1. HgUO4 (P21/c): r2SCAN magnetization M 0.0 μB/atom
2. Al2 O6 Te1 (Pnma, No. 62): r2SCAN magnetization M 0.0 μB/atom
3. B17 Si3 Ti10 (Cmcm, No. 63): r2SCAN magnetization M 0.0 μB/atom
4. Bi1 Se6 Sn5 (P21/m, No. 11): optB86b-vdW magnetization M 0.0 μB/atom